Simulation summary

Calculations on the W_C defect in 3C-SiC (F-43m, no. 216) (net charge +4, off-centre W in the optimised geometry, akin to an interstitial with an adjacent vacancy, scattering by mobile carriers omitted) with PBEsol (partly with r2SCAN force constants) + T-matrix and Boltzmann transport (remark: the same calculation in r2SCAN missed its lab check on dopants that give free carriers; the defect's scattering is probably a little low; may not be converged in the phonon mesh) yield a critical defect concentration for a 10% drop in κL at room temperature of 8.3e+17 per cm³ and a critical defect concentration for a 50% drop in κL at room temperature of 1.3e+19 per cm³.